Computed values

1. NbWTe4, isolated sheet, uniaxially strained in-plane by +2%, normal to a shortest lattice vector, remaining dimensions unchanged: PBEsol E_vac − EF 5.02 eV
2. HfRe2S3Se2Te (Cm), (001)-plane biaxial strain: -1.6%: r2SCAN+rVV10 directional harmonic mean hole mass ⟨1/mh*⟩⁻¹ 1.506 m_e, strain energy 7.010 meV per atom, average in-plane normal stress (+ tensile, − compressive) -3.389 GPa
3. Zr2N2O (I4/mmm), +3% biaxial strain in (100), no Poisson relaxation: GLLB-SC (remark: doubtful) electron band mass 0.46 m_e
4. Re3Pt12Cu (P4/mmm), +1.5% [001]/[100] shear strain: r2SCAN average nearest-neighbor distance 2.725 angstrom, min. Pt–1NN distance 2.689 angstrom, longest Pt bond length in the first coordination shell 2.852 angstrom
5. Zr4P (Pm-3m): WC formation enthalpy -0.32 eV per atom
6. TlRbK2Cl4 (P2/m): HSE06 calculated direct gap Eg,dir 5.215 eV, median of the optical transition energies 10.26 eV
7. ordered Sn0.5Ge2.5N4 (F-43m): r2SCAN cell volume per atom 10.5 Å³/atom
8. ordered W0.5Mo0.5P1.25As0.75 (Cm): PET-OMAD-S (machine-learned potential) (remark: without LO-TO splitting) highest Γ-point phonon frequency 474 cm-1
9. Hg3S2Se (P-4m2), P-4m2 site ordering, fraction of unlike pairs = 44%: revPBE0 (remark: doubtful: it includes the strain energy of another functional's geometry) E − E(P-4m2 order, 22% unlike pairs) 0.620 meV per atom
10. ordered Hf0.75Ti0.25TaSi (Amm2), (001)-plane biaxial strain: -2%: r2SCAN+SOC calculated band-gap energy 0.00 eV
11. NiRuCu3 (Imm2), +1.12% [010]/[100] shear strain: PBEsol electronic density of states near the Fermi level (within about 0.2 eV) 0.921 states/eV per atom, strain energy 0.589 meV per atom, tangential stress 1.449 GPa
12. Ir7In (Fm-3m): PET-MAD-S 1.6 (machine-learned potential) longitudinal acoustic velocity (polycrystalline average) 4.816 km s⁻¹, shear sound speed (polycrystalline) 2.754 km s⁻¹, θD from elastic constants 371.9 K
13. Fe2VCSn (P4/mmm): LAK (remark: not the ground state) net magnetic moment μ 0.98 μ_B/atom
14. MgGaAlSe3Te (P1): HSE06 formation enthalpy -0.93 eV per atom
15. Be8CoIrAl2 (P-4m2): LDA calculated band-gap energy 0.43 eV
16. ordered Cd0.375Hg0.25Zn0.375S (P3m1): r2SCANh calculated band-gap energy 1.57 eV